First-principles data

formula & symmetry & system & theory & remark & result \\
\hline
zircon-type VYO$_4$ & - & Ga$_{V}$ defect, on 1 of 8 sublattice sites & GGA-PBEsol & - & net spin moment of the cell 2 μB; largest spin moment on one atom 0.321 μB \\
fluorite CaF$_2$ & - & Mn$_{Ca}$ defect, on 1 of 8 sublattice sites & DFT-LDA & - & net spin moment of the cell 5 μB; largest spin moment on one atom 4.521 μB \\
Tl2MnSnCl6 & R-3 & In substituting for Mn, 1 in 4 & r2SCAN+rVV10 & not the ground state; doubtful: the moment doesn't fit the electron count, so bands are partly filled on this k-mesh & net spin moment of the cell 15 μB; largest spin moment on one atom 4.500 μB \\
Ga$_3$In$_5$Se$_5$S$_3$ & P3m1 & V$_{Ga}^{0}$ defect (site 1 of 3), 48 atoms/cell & r²SCAN & doubtful: the moment doesn't fit the electron count, so bands are partly filled on this k-mesh & net spin moment of the cell 0.625 μB; largest spin moment on one atom 0.053 μB \\
CaV2O6 & C2/m & Re substituting for V, 16.7% Re & GGA-PBEsol & doubtful: the cell isn't fully relaxed & net spin moment of the cell 0.000 μB; largest spin moment on one atom 0.233 μB \\
InNbO4 & P2/c & Cd substituting for In, 1 in 4 & mTASK & - & net spin moment of the cell 1 μB; largest spin moment on one atom 0.165 μB \\
Zn$_3$Mg$_4$O$_7$ & R3m & Ag$_{Mg}$ defect (site 3 of 4), 8.33% Ag doping & r²SCAN & - & net spin moment of the cell 1 μB; largest spin moment on one atom 0.416 μB \\
BiYO$_3$ & C2/c & Sn$_{Bi}$ defect, on 1 of 8 sublattice sites & SOGGA & - & net spin moment of the cell 0.999 μB; largest spin moment on one atom 0.290 μB \\
AlGaP$_2$ & P3m1 & V$_{P}^{0}$ defect (next to 3 Al and 1 Ga), 36 atoms/cell & PBEsol+D3 & - & net spin moment of the cell 0.926 μB; largest spin moment on one atom 0.119 μB \\
Mo6CoAg & Pm-3 & Pt substituting for Ag, 1 in 4 & HSE12s & doubtful & net spin moment of the cell 12.13 μB \\
Bi$_2$Ge$_3$O$_9$ & P6$_3$/m & Mg$_{Bi}$ defect, on 1 of 4 sublattice sites & r²SCAN & doubtful: the moment doesn't fit the electron count, so bands are partly filled on this k-mesh & net spin moment of the cell 0.778 μB; largest spin moment on one atom 0.127 μB \\
Ga$_2$Ir$_2$Fe$_2$TiHf & P$\bar{4}$m2 & Sn$_{Ga}$ defect (site 1 of 2), on 1 of 8 sublattice sites & r²SCAN & doubtful: the moment doesn't fit the electron count, so bands are partly filled on this k-mesh & net spin moment of the cell 0.817 μB; largest spin moment on one atom 1.319 μB \\
elpasolite BiNaCs$_2$Cl$_6$ & - & Se$_{Cl}$ defect, on 1 of 18 sublattice sites & GGA-PBEsol & - & net spin moment of the cell 1 μB; largest spin moment on one atom 0.652 μB \\
Ni$_7$Mo & Fm$\bar{3}$m & Mo$_{Ni}^{0}$ defect (next to 12 Ni), 32 atoms/cell & HSE & doubtful & net spin moment of the cell 10.98 μB \\
AlGa$_2$PSb$_2$ & I$\bar{4}$m2 & Ga$_{Sb}^{0}$ defect, 30 atoms/cell & DFT-LDA & - & net spin moment of the cell 0.000 μB; largest spin moment on one atom 0.000 μB \\
AgAuAl2O4 & P-6m2 & neutral Ag-on-Al antisite, 32-atom cell & r²SCAN & doubtful: the moment doesn't fit the electron count, so bands are partly filled on this k-mesh & net spin moment of the cell 0.608 μB; largest spin moment on one atom 0.278 μB \\
B-Nb$_2$O$_5$ & - & Y$_{Nb}$ defect, 25% Y doping & GGA-PBEsol & - & net spin moment of the cell 2 μB; largest spin moment on one atom 0.813 μB \\
zircon-type VBiO$_4$ & - & W$_{V}$ defect, 12.5% W doping & r²SCAN & - & net spin moment of the cell 1 μB; largest spin moment on one atom 0.718 μB \\
cubic perovskite ZrBaO$_3$ & - & P$_{O}$ defect, 4.17% P doping & GGA-PBEsol & - & net spin moment of the cell 1 μB; largest spin moment on one atom 0.427 μB \\
thortveitite (Sc$_2$Si$_2$O$_7$) & C2/m & Re$_{Sc}$ defect, on 1 of 8 sublattice sites & r2SCAN+rVV10 & - & net spin moment of the cell 2 μB; largest spin moment on one atom 1.253 μB \\
SnHfO$_4$ & P$\bar{4}$2$_1$m & Ga$_{Sn}$ defect, on 1 of 4 sublattice sites & r²SCAN & doubtful & net spin moment of the cell 0.926 μB \\
GeSi$_5$ & Cc & V$_{Si}^{0}$ defect (site 2 of 5), 72 atoms/cell & MS0 & doubtful: the moment doesn't fit the electron count, so bands are partly filled on this k-mesh & net spin moment of the cell 0.999 μB; largest spin moment on one atom 0.160 μB \\
NiNa$_2$O$_2$ & Cmc2$_1$ & Ga$_{Ni}$ defect, on 1 of 6 sublattice sites & r²SCAN & - & net spin moment of the cell 1 μB; largest spin moment on one atom 0.501 μB \\
delafossite GaCuO$_2$ & R$\bar{3}$m & Mo$_{Ga}$ defect, 25% Mo doping & GAM & - & net spin moment of the cell 3 μB; largest spin moment on one atom 2.570 μB \\